{"formula": "LaYV2O8", "sg": "I-4m2", "xc": "r²SCAN", "volume [Å^3/atom]": 14}
{"formula": "ZrCr5Ga2", "sg": "P-4m2, tetragonal", "xc": "MACE-MPA-0 (machine-learned potential)", "lowest zone-centre optic mode frequency (negative when imaginary) [cm^-1]": 114.2}
{"formula": "Fe9Ge", "sg": "C2/m, monoclinic", "case": "at 5 GPa", "xc": "r²SCAN", "DOS near E_F (about ±0.2 eV) [states/eV per atom]": 0.412, "spin polarization near E_F [%]": -10.22, "maximum local spin moment [μB]": 2.689}
{"formula": "RbBrF2", "sg": "R-3m, rhombohedral", "xc": "vdW-DF3-opt1", "harmonic mean of the directional hole effective masses [mₑ]": 2.485, "c11 [GPa]": 23.91, "c12 [GPa]": 15.62, "c13 [GPa]": 16.65, "c33 [GPa]": 23.49}
{"formula": "Ca2Zn2SeTe3", "sg": "Cm, monoclinic", "xc": "r²SCAN+D4", "harmonic mean of the directional hole effective masses [mₑ]": 0.707}
{"formula": "Al4SiO8", "sg": "C2/m, monoclinic", "xc": "GGA-PBEsol", "orientationally averaged electronic relative permittivity ε_r,∞": 3.114, "n_∞ (orientational average)": 1.765, "expt.": "Al4SiO8 (2:1 mullite, Pbam): refractive index 1.66 (approximate average index)"}
{"formula": "Cs4H4TeS3", "sg": "Cm", "xc": "GGA-PBEsol", "G_Hill [GPa]": 7.46, "Hill-averaged Young's modulus [GPa]": 19.18, "ν_VRH": 0.285, "polycrystalline longitudinal elastic wave velocity v_l [km/s]": 2.550, "isotropic aggregate V_S [km/s]": 1.397}
{"formula": "SiGe", "sg": "C2/m", "case": "at 2 GPa", "xc": "LAK", "calculated smallest direct gap [eV]": 1.413}